Computed values

When Pd5Pb7 [I4mm] is calculated with SevenNet-l3i5 (machine-learned potential) (remark: without LO-TO splitting), the highest zone-center phonon is 160 cm-1.
We ran WC on Hf<sub>4</sub>Ga<sub>2</sub>CN [P-3m1] (on the lattice of Ti4Ga2CN) and found that its density of states within about 0.2 eV of the Fermi level is 0.315 states/eV per atom.
We ran PET-OMat-S+D3(BJ) (machine-learned potential) on HgMg<sub>5</sub>S<sub>3</sub>Se<sub>3</sub> [P3m1] and found that its elastic constant C44 is 12.84 GPa, its Poisson's ratio (Hill average) is 0.371, its longitudinal speed of sound in a polycrystal is 4.456 km/s, its transverse speed of sound in a polycrystal is 2.018 km/s and its elastic Debye temperature is 232.9 K.
When AgCu2PS4 [Pmn21] (+1.6% biaxial strain in the (001) plane) is calculated with DFT (PBEsol) (remark: without LO-TO splitting), the highest zone-center phonon is 483 cm-1.